| Formula | Symmetry | System | Functional | Remark | ΔEf [eV] |
|---|---|---|---|---|---|
| Fr₂NbF₆ | P3̄m1, No. 164 | neutral interstitial Nb (Nbᵢ), 27-atom supercell, elemental reference states | PET-MAD-S 1.6 (machine-learned potential) | - | 5.0 |
| Zr₃Pd₄Sb₄ | I4̄2m, No. 121 | neutral vacant Zr site (Va_Zr) (site 2 of 2), 33-atom supercell, elemental reference states | SevenNet-0 (machine-learned potential) | - | 1.8 |
| ZrPt₃Se₅Te₃ | P3m1, No. 156 | neutral vacant Se site (Va_Se) (site 3 of 5), 36-atom supercell, elemental reference states | PET-OMAD-S (machine-learned potential) | doubtful: it includes the strain energy of another functional's geometry | 2.1 |
| Nb₆WPt | I4/mmm, No. 139 | neutral Nb on the Pt site (Nb_Pt), 32-atom supercell, elemental reference states | WC | doubtful: it includes the strain energy of another functional's geometry | 0.6 |
| Cd₃B₂O₆ | P1̄, No. 2 | neutral vacant B site (Va_B) (site 1 of 2), 44-atom supercell, elemental reference states | MACE-MPA-0+D3(BJ) (machine-learned potential) | - | 8.4 |
| Sr₂BiF₂ | I4/mmm, No. 139 | neutral vacant Bi site (Va_Bi), 25-atom supercell, elemental reference states | MACE-MPA-0 (machine-learned potential) | - | 0.7 |
| BiAsSe3 | - | neutral Se vacancy (next to 3 Bi) in a sheet, 45-atom cell, from the pure elements | LDA | doubtful: it includes the strain energy of another functional's geometry | 1.0 |
| Ca₂Zn₇Ga | P4̄m2, No. 115 | neutral vacant Zn site (Va_Zn) (site 1 of 5), 30-atom supercell, elemental reference states | PBEsol | - | 0.8 |
| ordered Ta₀.₂₅Nb₀.₇₅As₀.₂₅P₀.₇₅ | Cm, No. 8 | neutral As on the P site (As_P) (site 6 of 6), 32-atom supercell, elemental reference states | r2SCAN | - | 0.8 |
| ordered Sn₀.₃₇₅Ge₀.₆₂₅ | Pmm2, No. 25 | neutral vacant Sn site (Va_Sn) (site 2 of 3), supercell size: 32 atoms, chemical potential limit: Sn-rich | rVV10 | doubtful: it includes the strain energy of another functional's geometry | 0.4 |
| Ca₂PdZn₇ | P4̄m2, No. 115 | neutral vacant Zn site (Va_Zn) (site 5 of 5), 30-atom supercell, elemental reference states | r2SCAN | doubtful | 0.8 |
| La₃SeO₃ | R3̄, No. 148 | neutral interstitial La (Laᵢ), 28-atom supercell, elemental reference states | r²SCAN+D4 | - | 3.9 |
| TaSn₄Se₁₀ | P3̄m1, No. 164 | neutral vacant Sn site (Va_Sn) (site 2 of 2), 45-atom supercell, elemental reference states | rVV10 | doubtful: the cells may differ in a second way, such as a distortion that only some of them made, so their differences needn't come from the stated change | 2.0 |
| LaAg₃Zn₂ | P6/mmm, No. 191 | neutral Ag on the Zn site (Ag_Zn), 36-atom supercell, elemental reference states | PET-MAD-S 1.6 (machine-learned potential) | - | 0.4 |
| ScGeSb3Te7 | P3m1 | neutral Ge-on-Te antisite (site 2 of 7), 36-atom cell, from the pure elements | LDA | doubtful: it includes the strain energy of another functional's geometry | 1.4 |
| In₃Al₃As₄Sb₂ | Cm, No. 8 | neutral vacant As site (Va_As) (site 4 of 4), 36-atom supercell, elemental reference states | r2SCAN | doubtful | 2.9 |
| SrGa₆ | P4/mmm, No. 123 | neutral vacant Ga site (Va_Ga) (5-fold site), supercell size: 28 atoms, chemical potential limit: Ga-rich | PET-OMat-S (machine-learned potential) | - | 0.8 |
| AgPS4 | P-1 | neutral Ag vacancy (site 2 of 2), 36-atom cell, from the pure elements | r²SCAN+D3(BJ) | - | 1.5 |
| V₄AgTe₈ | I4̄m2, No. 119 | neutral vacant Te site (Va_Te) (4-fold site), 26-atom supercell, elemental reference states | HSE06 | doubtful: it includes the strain energy of another functional's geometry | 1.0 |
| Nb4NiGa | P4/mcc | neutral Nb vacancy, 24-atom cell, from the pure elements | PET-MAD-S 1.6 (machine-learned potential) | - | 3.2 |
| Cd4Zn4Se7Te | Pmm2 | neutral Zn interstitial, 32-atom cell, from the pure elements | PBEsol | - | 2.1 |
| BaMgAl2Si | Imm2 | neutral Mg-on-Al antisite (4-fold site), 25-atom cell, from the pure elements | HSE06 | doubtful: it includes the strain energy of another functional's geometry | -0.1 |
| MgGa₂Al₂ | I4/mmm, No. 139 | neutral vacant Mg site (Va_Mg), 45-atom supercell, elemental reference states | HSE06 | doubtful: it includes the strain energy of another functional's geometry | 0.7 |
| ordered Sn₀.₂₅Ge₀.₂₅Si₀.₅O₂ | P4̄, No. 81 | neutral vacant Si site (Va_Si), 48-atom supercell, elemental reference states | r2SCAN | - | 15.4 |
| Gd₂CuO₄ | Cmce, No. 64 | neutral Gd on the Cu site (Gd_Cu), 28-atom supercell, elemental reference states | r2SCAN | - | -4.5 |
| MgHg2Zn2Te5 | Cm | neutral Zn-on-Hg antisite (site 1 of 2), 30-atom cell, from the pure elements | LDA | doubtful: it includes the strain energy of another functional's geometry | -0.4 |
| Co₃AuN | Pm3̄m, No. 221 | neutral vacant Au site (Va_Au), 35-atom supercell, elemental reference states | PBEsol | - | 1.6 |
| Cu6NbO8 | Fm-3m | neutral O vacancy, 30-atom cell, from the pure elements | r²SCAN+D3(BJ) | doubtful: it includes the strain energy of another functional's geometry | 1.4 |
| Ti₈N₃O | C2/m, No. 12 | neutral interstitial N (Nᵢ), 36-atom supercell, elemental reference states | HSE06 | doubtful: it includes the strain energy of another functional's geometry | -3.3 |
| matlockite-type BaFCl | - | neutral interstitial Ba (Baᵢ), 24-atom supercell, elemental reference states | r2SCAN | doubtful | 5.9 |
| SnSi₁₃ | Imm2, No. 44 | neutral interstitial Sn (Snᵢ), supercell size: 28 atoms, chemical potential limit: Si-rich | HSE06 | doubtful: it includes the strain energy of another functional's geometry | 3.4 |
| Sr₂CaWN₄ | Pmn2₁, No. 31 | neutral Sr on the Ca site (Sr_Ca), 32-atom supercell, elemental reference states | HSE06 | - | 0.3 |